Ba2AuBi [Fm-3m], temperature: 300 / Boltzmann equation in r2SCAN / mean relative phonon linewidth at room temperature (BTE, r2SCAN) 20.80 %
GaNiZr [P-62c], temperature: 300 / Boltzmann equation in r2SCAN / mean relative phonon linewidth at room temperature (BTE, r2SCAN) 1.30 % / Wigner coherence term as a fraction of the total lattice thermal conductivity at room temperature (r2SCAN, Boltzmann transport) 11.00 %
AlMn2 [I4/mmm], temperature: 300 / Boltzmann equation in r2SCAN / mean relative phonon linewidth at room temperature (BTE, r2SCAN) 0.85 % / Wigner coherence term as a fraction of the total lattice thermal conductivity at room temperature (r2SCAN, Boltzmann transport) 0.81 %
MgTiNi [P4/nmm], temperature: 300 / Boltzmann equation in r2SCAN / mean relative phonon linewidth at room temperature (BTE, r2SCAN) 1.40 % / Wigner coherence term as a fraction of the total lattice thermal conductivity at room temperature (r2SCAN, Boltzmann transport) 4.00 %